DFT results

Al8Mo [I4/mmm]; HSE06 hybrid DFT; density of states within about 0.2 eV of the Fermi level 0.427 states/eV per atom
Co2FeRh [I-4m2]; v2-sregTM; density of states within about 0.2 eV of the Fermi level 0.972 states/eV per atom; mean Fermi velocity 2.924 10⁵ m/s; spin polarisation near the Fermi level -41.33 %; largest spin moment on one atom 2.717 μB
Ag3Au4Pd [I4/mmm], under biaxial strain of +2.4% in the (001) plane; v2-sregTM; density of states within about 0.2 eV of the Fermi level 0.287 states/eV per atom
A15 V3Ge [Pm-3n]; HISS; density of states within about 0.2 eV of the Fermi level 0.729 states/eV per atom
cubic perovskite O3PbV; r²SCAN+rVV10; density of states within about 0.2 eV of the Fermi level 0.306 states/eV per atom; spin polarisation near the Fermi level 99.67 %; largest spin moment on one atom 0.927 μB
IrLaPdSb2 [P4/nmm], keeping the LaCoPdSb2 lattice; HSE06 hybrid DFT; density of states within about 0.2 eV of the Fermi level 0.302 states/eV per atom
CdSeSnTe [R3m], keeping the SnGeSeTe lattice; DFT-LDA; density of states within about 0.2 eV of the Fermi level 0.148 states/eV per atom
Mn2Se6Ti [P-3m1]; DFT-LDA; density of states within about 0.2 eV of the Fermi level 0.497 states/eV per atom; spin polarisation near the Fermi level -25.84 %; largest spin moment on one atom 3.043 μB